DFT results

Crystal	Symmetry	Case	Theory	Remark	Result
Re2Al	I4/mmm	-	r²SCAN	-	enthalpy of formation -0.31 eV per atom
orthorhombic HfGeSi	Cmcm, no. 63	-	r²SCAN	-	crystallographic density D_x 9.05 g/cm³; energy relative to the most stable decomposition products 59 meV per atom; N(E_F) 0.24 per eV per atom
orthorhombic KTlTe	Pnma, no. 62	(210)-oriented surface	r²SCAN+rVV10	-	surface energy γ 0.25 J m⁻²
cubic SrNi3As3	Pm-3n, no. 223	-	r²SCAN	-	frequency of the highest optical mode at q = 0 neglecting LO–TO splitting 322 cm^-1; min. optical phonon freq. -126 cm^-1
rhombohedral K2Sb4S7	R-3m, no. 166	-	r²SCAN	the magnetic order is undecided	net magnetic moment μ 0.04 μ_B/atom
cubic RbHgCdF6	F-43m, no. 216	-	r²SCAN	-	B_0 68 GPa
tetragonal BaLa2S4	I-42d, no. 122	(100)-oriented surface	r²SCAN	may be polar	surface energy γ 0.89 J m⁻²
Li5Sc4TiIr4InSn5	I-4	-	r²SCAN	-	crystallographic density D_x 8.43 g/cm³; energy relative to the most stable decomposition products 13 meV per atom; atomisation energy per atom 4.51 eV per atom
In3SbTe3	Cm	(20-1) surface	r²SCAN+rVV10	may be polar	surface energy γ 0.45 J m⁻²
hexagonal NaLiSn2Te3	P63mc, no. 186	-	r²SCANh	-	net magnetic moment μ 0.00 μ_B/atom
Cs2KCrF6	Fm-3m	-	r²SCAN	the magnetic order is undecided	maximum local moment m_max 2.40 μ_B; magnetization 0.19 T; min(E_non-FM) − E_FM 0.0 meV per magnetic atom
monoclinic CsRh5S8	C2/m, no. 12	without spin polarization	r²SCAN	-	crystallographic density D_x 5.62 g/cm³; atomisation energy per atom 4.36 eV per atom
cubic La3Sc2Ga3O12 (lanthanum scandium gallium garnet)	Ia-3d, no. 230	(110)-oriented surface	r²SCAN	perhaps lowered by a distortion	surface energy γ 2.06 J m⁻²
orthorhombic BiMn2O5	Pbam, no. 55	-	r²SCAN+U	-	enthalpy of formation -1.81 eV per atom
AgScSe2	Fd-3m	(311) surface	r²SCAN	perhaps lowered by a distortion	surface energy γ 0.50 J m⁻²
trigonal PtAl2V2Te7	P3m1, no. 156	temperature: 300	Boltzmann equation in r²SCAN+D4	without scattering by spins	r2SCAN BTE lattice thermal conductivity at room temperature, averaged over x, y and z 12.04 W/(m K); lattice contribution to the thermal conductivity along the least conducting axis at room temperature, calculated by solving the BTE with the r²SCAN functional 0.90 W/(m K); lattice thermal conductivity anisotropy κ_max/κ_min at room temperature (dispersion-corrected r2SCAN) 19.5
orthorhombic Hf2Ge3	Pmmn, no. 59	(112)-oriented surface	r²SCAN+rVV10	-	surface energy γ 1.44 J m⁻²
orthorhombic LiBeTaO4	Pnma, no. 62	(011)-oriented surface	r²SCAN	-	surface energy γ 1.00 J m⁻²
orthorhombic WRuP	Pnma, no. 62	-	r²SCAN	-	computed band gap 0.00 eV
uzonite (tetraarsenic pentasulfide)	-	-	DD-r²SCANH with spin-orbit coupling	-	offset of the lowest direct gap above the band gap computed with DD-r²SCANH 0.28 eV
Mg2HgCdS4	Pmn21	-	r²SCAN	-	crystallographic density D_x 4.23 g/cm³; energy relative to the most stable decomposition products 23 meV per atom; atomisation energy per atom 3.16 eV per atom
Hf2AlN MAX phase	P63/mmc, no. 194	-	r²SCAN	-	B_0 166 GPa
tetragonal NbMoN	P4/mmm, no. 123	-	r²SCAN	-	net magnetic moment μ 0.00 μ_B/atom
rhombohedral MgHgO2	R-3m, no. 166	-	r²SCAN	-	r2SCAN electronic dielectric constant 4.89